DFT results

Formula, Space group, Case, Method, Remark, Vacancy-induced Δμ_tot [μ_B]
Mn3ScN4 (manganese scandium nitride), Pm-3m, Vac_N (q = 0) center, r²SCAN, -, 0.30
Na3Ga3As4O12, I-43d, Vac_Ga (q = 0) center, r²SCAN, -, 3
CaCdMn11Al7Si11O44(AsO4), P1, Vac_O (q = 0) center, r²SCAN+U, -, 0.00
Li2GeO3, C2/c, Vac_Ge (q = 0) center, r²SCAN, -, 0.00
Er2RhSi3, P63/mmc, neutral Er vacancy, r²SCAN, 4f moments left out, 0.00
hexagonal BaAl2O4, P63, Vac_O (q = 0) center, r²SCAN, -, 0.00
TiVRe10N6 (titanium vanadium rhenium nitride), R3m, Va_N (q = 0) center, r²SCAN, -, 0.00
Fe3AlSi2 (iron aluminum silicide), P4/mmm, Vac_Fe (q = 0) center, r²SCAN, -, 0.00
Zn3Ga3O8 (zinc gallium oxide), R-3m, Vac_O (q = 0) center, r²SCAN, -, -2.03
Dy2Hf2O7 pyrochlore, -, Vac_O (q = 0) center, r²SCAN, 4f moments left out, 0.00
LiFePt2, P4/mmm, neutral Fe vacancy, r²SCAN, -, -3.35
PdHfO4 (palladium hafnium oxide), P2/c, Vac_O (q = 0) center, r²SCAN, -, 0.00
CaMg15Ge16AsN31, P1, neutral Ge vacancy, r²SCAN, -, 0.00
SrAs3, C2/m, neutral Sr vacancy, r²SCAN+rVV10, -, 0.00
Ir13Al12Si16 (iridium aluminum silicide), Pm-3m, Vac_Ir (q = 0) center, r²SCAN, -, 0.00
Li2HfN2 (lithium hafnium nitride), P63/mmc, Vac_N (q = 0) center, GGA-PBEsol, -, 0.91
Ta41Si23 (tantalum silicide), P422, Vac_Ta (q = 0) center, r²SCAN, -, 0.00
intermetallic Ta2NbW6Os, P4/mmm, Vac_W (q = 0) center, r²SCAN, -, 0.00
NiRh3O8 (nickel rhodium oxide), Fmmm, Vac_O (q = 0) center, r²SCAN+U, -, 0.93
La2Cu6Ti7TaO24, R-3, neutral O vacancy, r²SCAN, -, -2
MgPt8, I4/mmm, neutral Pt vacancy, r²SCAN, -, 0.00
Ba4Mo3Se7 (barium molybdenum selenide), Fm-3m, Vac_Se (q = 0) center, r²SCAN, -, 0.00
ZrNb2C2 (zirconium niobium carbide), Fddd, Vac_C (q = 0) center, r²SCAN, -, 0.00
Mg2CdSb2 (magnesium cadmium antimonide), Ibca, Vac_Mg (q = 0) center, r²SCAN, -, 0.00